Task: estimate the SCAN+rVV10 result for BaTaRhO6 in P312.
Answer: largest atomic spin magnetic moment 1.057 μ_B

Task: estimate the PBEsol+SOC result for CaFeSb2O6 in R3, no. 146.
Answer: largest atomic spin magnetic moment 3.633 μ_B and maximum absolute local orbital moment 0.057 μ_B

Task: estimate the optB86b-vdW result for MnBeZn2S4 in I-42m, no. 121.
Answer: largest atomic spin magnetic moment 4.201 μ_B

Task: estimate the LDA+U result for ilmenite nickel titanium oxide in R-3, no. 148.
Answer: largest atomic spin magnetic moment 1.655 μ_B
Experiment gives it an ordered moment of 2.2 μB (trigonal, for Ni, 4.2 K).

Task: estimate the HLE17 result for copper(II) hexafluorozirconate (CuZrF6) in I4/m, no. 87.
Answer: largest atomic spin magnetic moment 0.787 μ_B

Task: estimate the rVV10 result for V2Re2S3Te5 in P3m1, no. 156 (with the lattice vectors of Mo2Re2S3Te5) (remark: doubtful).
Answer: largest atomic spin magnetic moment 0.870 μ_B

Task: estimate the LDA result for MnS6F2 in C2/m, no. 12.
Answer: largest atomic spin magnetic moment 4.359 μ_B

Q: What does TASK give for MnGe2O5 in P-1, no. 2 (remark: not the ground state)?
A: The largest atomic spin magnetic moment is 4.648 μ_B.